Computed values

According to revTPSS, Ta2NbCN2 (Cm) (remark: doubtful: it includes the strain energy of another functional's geometry) has an energy per atom referenced to the Amm2 atomic arrangement of -3.607 meV atom⁻¹. According to PW91, Zr3TiN2 (Imma) (Ima2-type ordering) (remark: doubtful: it includes the strain energy of another functional's geometry) has an energy per atom referenced to the Amm2 atomic arrangement of 6.224 meV atom⁻¹. According to DFT-PBEsol, Sr2ScNbO6 (I4/mmm) has an energy per atom referenced to the Amm2 atomic arrangement of -35.62 meV atom⁻¹. According to DFT-r2SCAN, SrBaZr2O6 (Fm-3m) has an energy per atom referenced to the Amm2 atomic arrangement of 3.645 meV atom⁻¹. At the DFT-r2SCAN level, Hf3ZrN2 (Imma) (remark: doubtful: it includes the strain energy of another functional's geometry) shows an energy per atom referenced to the Amm2 atomic arrangement of 2.146 meV atom⁻¹. According to DFT-PBEsol, In3GaP4 (P-43m) has an energy per atom referenced to the Amm2 atomic arrangement of -7.136 meV atom⁻¹. At the DFT-PBE level, In2Ga2P3Sb (Cmm2) (Imm2 order) (remark: doubtful: it includes the strain energy of another functional's geometry) shows an energy per atom referenced to the Amm2 atomic arrangement of -2.425 meV atom⁻¹. According to DFT-PBEsol, BAl3As4 (Amm2) (Pm-type ordering) has an energy per atom referenced to the Amm2 atomic arrangement of 0.001 meV atom⁻¹. At the optB88-vdW level, KLaTi2O6 (Fm-3m) shows an energy per atom referenced to the Amm2 atomic arrangement of 51.16 meV atom⁻¹. According to SCAN, In4Al2B2Sb3As5 (Pm) (remark: doubtful: it includes the strain energy of another functional's geometry) has an energy per atom referenced to the Amm2 atomic arrangement of 10.76 meV atom⁻¹. According to MACE-MPA-0 (machine-learned potential), TaNb2N3 (Cmcm) (Cmcm ordered phase, 33% dissimilar pairs) has an energy per atom referenced to the Amm2 atomic arrangement of -7.294 meV atom⁻¹. According to DFT-r2SCAN, YZr2Ni3Al3 (Ima2) (remark: doubtful: it includes the strain energy of another functional's geometry) has an energy per atom referenced to the Amm2 atomic arrangement of -15.53 meV atom⁻¹. At the PBE0 level, MgCdZn2O4 (C2) (C2 order) (remark: doubtful: it includes the strain energy of another functional's geometry) shows an energy per atom referenced to the Amm2 atomic arrangement of -14.77 meV atom⁻¹. At the vdW-DF-cx level, Nb2WCN2 (Cm) (remark: doubtful: it includes the strain energy of another functional's geometry) shows an energy per atom referenced to the Amm2 atomic arrangement of 6.293 meV atom⁻¹. At the DFT-PBE level, HfZrS3O (Pm) shows an energy per atom referenced to the Amm2 atomic arrangement of -8.820 meV atom⁻¹. At the DFT (LDA) level, In3AlP2N2 (Ima2) (remark: doubtful: it includes the strain energy of another functional's geometry) shows an energy per atom referenced to the Amm2 atomic arrangement of -31.10 meV atom⁻¹. According to PET-OMAD-S (machine-learned potential), Nb2CN (Cmmm) (Cmmm-type ordering) has an energy per atom referenced to the Amm2 atomic arrangement of 0.905 meV atom⁻¹. At the DFT (LDA) level, TaNb2W3 (P1) (remark: doubtful: it includes the strain energy of another functional's geometry) shows an energy per atom referenced to the Amm2 atomic arrangement of -3.127 meV atom⁻¹. At the DFT-PBE level, ScPb2TaO6 (Imm2) (Pmm2 ordered phase, 100% dissimilar pairs) (remark: doubtful: it includes the strain energy of another functional's geometry) shows an energy per atom referenced to the Amm2 atomic arrangement of -22.37 meV atom⁻¹. According to DFT-r2SCAN, PbSi3C4 (P-43m) (remark: doubtful: it includes the strain energy of another functional's geometry) has an energy per atom referenced to the Amm2 atomic arrangement of -32.27 meV atom⁻¹. According to SevenNet-0 (machine-learned potential), ScNb2VB4 (P1) has an energy per atom referenced to the Amm2 atomic arrangement of 5.176 meV atom⁻¹. At the DFT (LDA) level, WFe2B3 (Cmcm) (remark: doubtful: it includes the strain energy of another functional's geometry) shows an energy per atom referenced to the Amm2 atomic arrangement of -27.16 meV atom⁻¹. At the DFT-PBEsol level, BaSrTi2O6 (Fm-3m) (remark: doubtful: the cells may differ in a second way, such as a distortion that only some of them made, so their differences needn't come from the stated change) shows an energy per atom referenced to the Amm2 atomic arrangement of 7.183 meV atom⁻¹. According to DFT-PBE, ZrWO5 (P1) has an energy per atom referenced to the Amm2 atomic arrangement of -34.08 meV atom⁻¹.